DFT results

DD-PBE0 on HSE06 geometries run on wurtzite AlN, Hf-Ti pair (Hf_Al–Ti_Al), charge 0, spin 1, about C1 symmetry, nucleus: Al with 4 N at 1.86 to 1.91 Å, 3.2 Å from the atom with the most spin finished: aluminum-27 nuclear quadrupole coupling eQV_zz/h = 3.18 MHz, site spin magnetisation (Voronoi-cell integration) = 0.009 electrons
PBEsol on HSE06 geometries run on α-Al₂O₃, Hf-vacancy pair (Hf_Al–v_Al), charge -1, spin 1/2, about C1 symmetry, nucleus: Al with 6 O at 1.83 to 1.96 Å, 1.87 Å from the atom with the most spin finished: aluminum-27 nuclear quadrupole coupling eQV_zz/h = -2.03 MHz, site spin magnetisation (Voronoi-cell integration) = -0.004 electrons